First-principles data

Formula; Space group; Method; Result; experiment
tetragonal Ti4MoAl5; P4/m, tetragonal; r2SCAN meta-GGA; "mass density 4.43 g/cm³; electronic DOS g(E_F) 0.51 per eV per atom"; -
Cs2As3; R-3c; r2SCAN+rVV10; "mass density 4.30 g/cm³; ΔE vs. competing phases 17 meV per atom; cohesive energy per atom 2.72 eV atom⁻¹"; -
cubic MgCu4In; F-43m, cubic; r2SCAN meta-GGA; "mass density 7.66 g/cm³; ΔE vs. competing phases -38 meV per atom; cohesive energy per atom 3.40 eV atom⁻¹; electronic DOS g(E_F) 0.43 per eV per atom"; -
orthorhombic BaMgF4; Cmc2_1, orthorhombic; r2SCAN meta-GGA; "mass density 4.54 g/cm³; ΔE vs. competing phases 4 meV per atom; cohesive energy per atom 5.23 eV atom⁻¹"; density = 4.539 g/cm³ (orthorhombic, 293 K, X-ray density)
clinopyroxene MgGeO3; C2/c, monoclinic; r2SCAN meta-GGA; "mass density 4.43 g/cm³; ΔE vs. competing phases -8 meV per atom; cohesive energy per atom 5.17 eV atom⁻¹"; MgGeO3 (ilmenite, R-3): density = 4.97 g/cm³
cubic Ti2FeIr; Fm-3m, cubic; r2SCAN meta-GGA; "mass density 10.03 g/cm³; cohesive energy per atom 5.96 eV atom⁻¹; electronic DOS g(E_F) 0.476 per eV per atom"; -
ZnPdO3; R-3; vdW-DF-cx; mass density 6.89 g/cm³; -
orthorhombic Rb2P2S6; Immm, orthorhombic; r2SCAN+rVV10; "mass density 2.65 g/cm³; ΔE vs. competing phases -62 meV per atom; cohesive energy per atom 3.54 eV atom⁻¹"; -
La4C; Pm-3m; r2SCAN meta-GGA; "mass density 6.06 g/cm³; ΔE vs. competing phases 174 meV per atom; cohesive energy per atom 4.63 eV atom⁻¹; electronic DOS g(E_F) 1.10 per eV per atom"; -
Ba2LaCu2TaO8; P4/mmm; r2SCAN meta-GGA; "mass density 7.41 g/cm³; cohesive energy per atom 5.97 eV atom⁻¹"; -
tetragonal Ti4WOsPd2; P4/mmm, tetragonal; DFT (PBE); "mass density 10.33 g/cm³; cohesive energy per atom 6.15 eV atom⁻¹; electronic DOS g(E_F) 0.77 per eV per atom"; -
Cs3TlBr6; R-3c; r2SCAN+rVV10; "mass density 4.71 g/cm³; ΔE vs. competing phases 65 meV per atom; cohesive energy per atom 2.82 eV atom⁻¹"; -
tetragonal Sr2Mn5Sb4F2; P-4m2, tetragonal; r2SCAN meta-GGA; "mass density 5.32 g/cm³; ΔE vs. competing phases 28 meV per atom; cohesive energy per atom 3.75 eV atom⁻¹"; -
Tl2CuAuTe2; Pmn21; r2SCAN+rVV10; "mass density 9.83 g/cm³; ΔE vs. competing phases 37 meV per atom; cohesive energy per atom 3.13 eV atom⁻¹"; -
trigonal SrCaCu4S4; P-3m1, trigonal; r2SCAN meta-GGA; "mass density 4.76 g/cm³; ΔE vs. competing phases 31 meV per atom; cohesive energy per atom 4.22 eV atom⁻¹"; -
cubic Li6MgSn; Fm-3m, cubic; r2SCAN meta-GGA; "mass density 1.98 g/cm³; ΔE vs. competing phases 116 meV per atom; cohesive energy per atom 1.96 eV atom⁻¹; electronic DOS g(E_F) 0.48 per eV per atom"; -
rhombohedral RbLu2ScO5; R3m, rhombohedral; r2SCAN+rVV10; "mass density 7.41 g/cm³; ΔE vs. competing phases 142 meV per atom; cohesive energy per atom 6.54 eV atom⁻¹"; -
tetragonal Pd2TiBO5; P4/nmm, tetragonal; r2SCAN meta-GGA; "mass density 6.15 g/cm³; ΔE vs. competing phases 261 meV per atom; cohesive energy per atom 5.45 eV atom⁻¹; electronic DOS g(E_F) 0.19 per eV per atom"; -
trigonal CsMo3O8; P-3m1, trigonal; r2SCAN+U; "mass density 3.83 g/cm³; ΔE vs. competing phases -1 meV per atom"; -
monoclinic Ti5Sn2S12; C2/m, monoclinic; r2SCAN+rVV10; "mass density 3.47 g/cm³; ΔE vs. competing phases 32 meV per atom; cohesive energy per atom 4.88 eV atom⁻¹"; -
cubic LiScPtSi; F-43m, cubic; r2SCAN meta-GGA; "mass density 7.75 g/cm³; ΔE vs. competing phases -25 meV per atom; cohesive energy per atom 4.97 eV atom⁻¹"; -
orthorhombic LiBiFe2O6; Fdd2, orthorhombic; r2SCAN+U; mass density 5.97 g/cm³; -
monoclinic GeIBr2; C2/m, monoclinic; r2SCAN+rVV10; "mass density 3.96 g/cm³; ΔE vs. competing phases 19 meV per atom; cohesive energy per atom 2.61 eV atom⁻¹"; -
cubic Li2RhAl; F-43m, cubic; r2SCAN meta-GGA; "mass density 4.51 g/cm³; ΔE vs. competing phases 99 meV per atom; cohesive energy per atom 3.53 eV atom⁻¹; electronic DOS g(E_F) 0.31 per eV per atom"; -